DFT results

Crystal & System & Method & Remark & Result \\
\hline
wz-GaN:Li,Nb with 8.33% Li and 8.33% Nb as percentages of all cation sites & zero pressure, single Ga40Li4Nb4N48 SQS realization, lowest switching path found with all atoms free to move independently, 48 f.u. & r2SCAN & not checked against measurements & ΔE_sw (switching barrier) 84.2 meV per formula unit \\
gas-phase reaction BCl2(SMe) → BCl2 + SMe & - & ωB97M(2)//PBE0-D3(BJ) & not checked against measurements & reaction enthalpy for bond cleavage at 298 K 435.9 kJ/mol \\